formula & space group & system & theory & remark & adsorption energy E$_{ads}$ of NH$_3$ on a surface metal or metalloid cation [eV] \\
\hline
Gd2Ru2O7 & Fd-3m & (110) surface & r2SCAN & - & -1.62 \\
(210)-oriented BaTi$_4$O$_6$ surface & #123 & - & r2SCAN+U & - & -0.85 \\
(101)-oriented Cu$_2$CdO$_4$ surface & #88 & on: cation & r2SCAN & - & -1.35 \\
(0001)-oriented BaNi$_4$O$_8$ surface & #166 & - & r2SCAN+U & - & -1.01 \\
(001)-oriented monoclinic AlNbO$_4$ surface & - & - & r2SCAN & - & -1.04 \\
LBO (LiB$_3$O$_5$) & - & (110) surface plane & r2SCAN & - & -1.58 \\
(100)-oriented LuVO$_3$ surface & #62 & on: cation & r2SCAN+U & with the NH3 split & -1.85 \\
(001)-oriented LiMnTiO$_4$ surface & #95 & on: cation & r2SCAN+U & - & -0.95 \\
La2MgTiO6 & P21/c & (010) surface & r2SCAN & with the NH3 split & -1.20 \\
(001)-oriented Ca$_2$TaMoO$_6$ surface & #14 & on: cation & r2SCAN+U & - & -1.37 \\
ZnCo3Fe8O16 & Cm & (010) surface, on: cation & r2SCAN+U & - & -1.70 \\
(110)-oriented Bi$_2$NiO$_6$ surface & #136 & - & r2SCAN+U & with the NH3 split & -1.67 \\
(110)-oriented double perovskite Ba$_2$ZnUO$_6$ surface & - & - & r2SCAN & - & -0.73 \\
Ca2HfO4 & Pbam & (010) surface, on: cation & r2SCAN & - & -0.99 \\
La2Mo2O7 & Pnnm & (010) surface & r2SCAN+U & - & -0.87 \\
(001)-oriented Zr$_3$GeO$_8$ surface & #121 & - & r2SCAN & - & -1.18 \\
(001)-oriented Na$_4$WO$_5$ surface & #2 & on: cation & r2SCAN & - & -0.84 \\
(110)-oriented CaZrGeO$_5$ surface & #2 & - & r2SCAN & - & -1.18 \\
(010)-oriented Sr$_2$La$_2$O$_5$ surface & #64 & on: cation & r2SCAN & with the NH3 split & -1.09 \\
(011)-oriented K$_9$Y$_3$Si$_{12}$O$_{32}$F$_2$ surface & #2 & - & r2SCAN & with the NH3 split & -2.84 \\
Ba5Co5O14 & C2 & (100) surface & r2SCAN+U & - & -0.66 \\
(100)-oriented Ca$_5$Y$_3$Mn$_3$Ti$_5$O$_{24}$ surface & #1 & - & r2SCAN+U & - & -1.09 \\
(100)-oriented BiNiO$_4$ surface & #109 & - & r2SCAN+U & - & -1.36 \\
(001)-oriented Ba$_3$Fe$_2$O$_6$ surface & #139 & - & r2SCAN & - & -0.43 \\